crystal  symmetry  system  theory  remark  result
HfO2  Pca21  C on O's site next to Ta on Hf's site, charge 0, spin 1/2, on the O site with 3 Hf at a mean 2.10 Å, about C1 symmetry, nucleus: C with 1 Ta at 1.96 Å and 2 Hf at 2.23 to 2.24 Å, part of the defect and with the most spin  DFT-HSE06  this charge is never the stable one; the electron may be partly the host's own  ¹³C Fermi contact term a 33.3 MHz; ¹³C anisotropic hyperfine parameter b (A∥ = a + 2b) 53.6 MHz; Voronoi atomic spin population ρ 0.674 electrons; integrated s spin density inside the atomic PAW sphere 0.016 electrons; site-projected net spin of p character (PAW sphere) 0.311 electrons
beta-gallium sesquioxide  C2/m, #12  V_O–C_O center, charge -1, spin 1/2, on the O site with 3 Ga at a mean 1.91 Å and the O site with 4 Ga at a mean 2.01 Å, about Cs symmetry, nucleus: C with 4 Ga at 1.93 to 1.96 Å, part of the defect, 4.1 Å from the atom with the most spin  PBEsol on HSE06 geometries  this charge is never the stable one  ¹³C Fermi contact term a 32.2 MHz; ¹³C anisotropic hyperfine parameter b (A∥ = a + 2b) 4.96 MHz; Voronoi atomic spin population ρ 0.053 electrons
4H-carborundum  P63mc, #186  F_i–Sc_Si center, 4H polytype, charge +1, spin 1/2, on the quasi-cubic site of Si, about Cs symmetry, nucleus: C with 3 Si at 1.82 to 1.85 Å and 1 Sc at 2.06 Å, 3.69 Å from the atom with the most spin, mean of 2 alike  DFT-HSE06  -  ¹³C Fermi contact term a 2.30 MHz; ¹³C anisotropic hyperfine parameter b (A∥ = a + 2b) 3.26 MHz; Voronoi atomic spin population ρ 0.029 electrons; site-projected net spin of p character (PAW sphere) 0.017 electrons
diamond (carbon)  -  B_C–B_C center, charge -1, spin 1/2, about D3d symmetry, nucleus: C with 4 C at 1.54 to 1.55 Å, 2.85 Å from the atom with the most spin, mean of 6 alike  DFT-HSE06  -  ¹³C Fermi contact term a -1.98 MHz; ¹³C anisotropic hyperfine parameter b (A∥ = a + 2b) 0.34 MHz; Voronoi atomic spin population ρ -0.001 electrons; site-projected net spin of p character (PAW sphere) -0.001 electrons
hexagonal boron nitride  -  V_N–C_B center, at the measured lattice, charge -1, spin 1/2, about C1 symmetry, nucleus: C with 2 B at 1.55 to 1.71 Å and 1 N at 1.60 Å, part of the defect and with the most spin  DD-PBE0 on HSE06 geometries  this charge is never the stable one  ¹³C Fermi contact term a 79.4 MHz; ¹³C anisotropic hyperfine parameter b (A∥ = a + 2b) 59.0 MHz; Voronoi atomic spin population ρ 0.632 electrons
baddeleyite (zirconium(IV) oxide)  -  Cl_O–C_O center, charge -2, spin 1/2, on the O site with 4 Zr at a mean 2.21 Å and the O site with 3 Zr at a mean 2.09 Å, about C1 symmetry, nucleus: C with 4 Zr at 2.13 to 2.21 Å, part of the defect, 4.83 Å from the atom with the most spin  DD-PBE0 on HSE06 geometries  -  ¹³C Fermi contact term a -0.21 MHz; ¹³C anisotropic hyperfine parameter b (A∥ = a + 2b) -0.08 MHz; Voronoi atomic spin population ρ 0.000 electrons
alpha-aluminum(III) oxide  R-3c, #167  Ga_Al–C_O center, charge 0, spin 1, about C1 symmetry, nucleus: C with 1 Ga at 1.90 Å and 3 Al at 1.94 to 2.13 Å, part of the defect and with the most spin  DFT-HSE06  -  ¹³C Fermi contact term a 24.3 MHz; ¹³C anisotropic hyperfine parameter b (A∥ = a + 2b) -34.8 MHz; Voronoi atomic spin population ρ 1.425 electrons; integrated s spin density inside the atomic PAW sphere 0.033 electrons; site-projected net spin of p character (PAW sphere) 0.759 electrons